Simulation summary

At the r²SCAN+rVV10 level, CdSnS2 (P4/mmm) shows a volume of 22 Å³/atom.

According to HSE06, trigonal Ca2Li3 (P-3m1) has a volume of 31 Å³/atom.

According to r2SCAN, Ni5Al3 (Cmmm) (+2% biaxial strain in the (100) plane) has a volume of 11 Å³/atom.

At the SOGGA level, tetragonal Au2AgZn (P4/mmm) (at 6 GPa) shows a volume of 15 Å³/atom.

At the HSE06 level, tetragonal HfZr2Zn3 (P4/mmm) shows a volume of 18 Å³/atom.

At the PBEsol level, tetragonal Tl2ZrBr5I (I4mm) shows a volume of 34 Å³/atom.

According to PBEsol, rhombohedral LaScIn2O6 (R-3) (+1.6% uniaxial strain along [11-20]) has a volume of 15 Å³/atom.

According to SCAN+rVV10, trigonal LiCdBiF6 (P3) has a volume of 12 Å³/atom.

At the AM05 level, cubic LaYPdZn (F-43m) shows a volume of 23 Å³/atom.

According to r²SCAN+rVV10, tetragonal BaCa2LaNi (P4/mmm) has a volume of 37 Å³/atom.

At the rMS-RPBEl level, rhombohedral Ra4AsP3H4 (R3m) shows a volume of 28 Å³/atom.

According to MACE-MPA-0 (machine-learned potential), orthorhombic Zr2SiGeTeSe (Pmm2) (remark: doubtful: it relaxed to a cell whose proportions differ from the given one's by over 8%) has a volume of 20 Å³/atom.

At the PET-OMat-S (machine-learned potential) level, monoclinic AgRh3Cu6 (Pm) shows a volume of 13 Å³/atom.

According to r2SCAN, Ag4SnSb (P4/mmm) has a volume of 20 Å³/atom.

At the r2SCAN level, MgLa3Y2 (P4/mmm) (-1.5% uniaxial strain along [110]) (remark: doubtful: it relaxed to a cell whose proportions differ from the given one's by over 8%) shows a volume of 34 Å³/atom.

According to HSE06, Hf5Pt3 (P-4m2) has a volume of 19 Å³/atom.

According to r2SCAN, rhombohedral In3Ga2Al2Sb7 (R3m) has a volume of 32 Å³/atom.

At the PET-OMat-S (machine-learned potential) level, Si6GeCSn4 (C2) shows a volume of 23 Å³/atom.

According to LDA, Zn2SnGeP4 (I-4) has a volume of 21 Å³/atom.

According to PET-OMAD-S (machine-learned potential), chalcopyrite lithium indium ditelluride has a volume of 32 Å³/atom.

At the HSE06 level, AgGa2Al5 (Fmmm) shows a volume of 17 Å³/atom.

At the r2SCAN level, monoclinic Ba2GeTe4 (P21/m) shows a volume of 39 Å³/atom.

At the SCAN+rVV10 level, cubic double perovskite Cs2InBiCl6 shows a volume of 35 Å³/atom.

At the rVV10 level, trigonal TiPtSe4 (P-3m1) shows a volume of 23 Å³/atom.

At the MACE-MPA-0 (machine-learned potential) level, tetragonal Cd2SnSiBi4 (I-4) shows a volume of 37 Å³/atom.

At the PET-MAD-S 1.6 (machine-learned potential) level, monoclinic lutetium orthoniobate (C2/m) shows a volume of 15 Å³/atom.

At the rVV10 level, monoclinic Sr4SeSBr4 (C2/m) shows a volume of 33 Å³/atom.

According to PBEsol, triclinic Cu2HgBrCl2I (P1) (-0.8% biaxial strain in the (001) plane) has a volume of 26 Å³/atom.

At the r²SCAN+D3(BJ) level, tetragonal CHN (I4mm) (at 6 GPa) shows a volume of 9 Å³/atom.

According to r2SCAN, orthorhombic AlB2PAs2 (Imm2) has a volume of 16 Å³/atom.

At the PBEsol+D3(BJ) level, trigonal Bi4P2Se3 (P-3m1) shows a volume of 25 Å³/atom.

At the MACE-MPA-0 (machine-learned potential) level, hexagonal HfNi6Sn (P-6m2) shows a volume of 13 Å³/atom.